{"compound": "thermal ALD of TiSi2 with TiI4 precursor followed by SiH3N(CH3)2 co-reactant on TiSi2(021) (C49 phase, Si termination, a < c < b)", "system": "doses: 10 Pa for 2 s then 100 Pa for 10 s, with 5 s purges", "method": "a mean-field microkinetic model on optB88-vdW//rev-vdW-DF2 (worse than guessing on published processes)", "remark": "this model missed its lab check; some by-products' volatility is assumed; saturation is unsure, as dense layers rebuild the surface; self-limited growth, with solid C favoured; not yet steady", "net Si growth per cycle (400 °C) [atoms/nm²]": 2.1, "net Ti growth per cycle (400 °C) [atoms/nm²]": 1.1}
{"compound": "thermal ALD of Ti5Si3 on Si/Ti-terminated Ti5Si3(0001) from TiCpCl3, then SiH2I2", "system": "doses: 10 Pa for 2 s then 100 Pa for 10 s, with 5 s purges", "method": "a mean-field microkinetic model on RPBE//rev-vdW-DF2 (worse than guessing on published processes)", "remark": "this model missed its lab check; the model has no sink for the precursor's carbon, so any that stays limits growth; etching; that may be false, as this functional puts deposition too far uphill; etching may be this functional's error", "net Si growth per cycle (200 °C) [atoms/nm²]": -0.094, "net Ti growth per cycle (200 °C) [atoms/nm²]": -0.16}
{"compound": "thermal ALD of ZrSi2 on Si-terminated ZrSi2(021) (axes c < a < b) from ZrF4, then SiH3N(CH3)2", "system": "doses: 10 Pa for 2 s then 100 Pa for 10 s, with 5 s purges", "method": "a mean-field microkinetic model on rev-vdW-DF2 (worse than guessing on published processes)", "remark": "this model missed its lab check; saturation is unsure, as dense layers rebuild the surface; no growth of ZrSi2, with solid Si3N4 favoured; that may be false, as this functional puts deposition too far uphill; growth may be false, as a reactant would probably just condense", "net Si growth per cycle (100 °C) [atoms/nm²]": 0.00, "net Zr growth per cycle (100 °C) [atoms/nm²]": 0.00}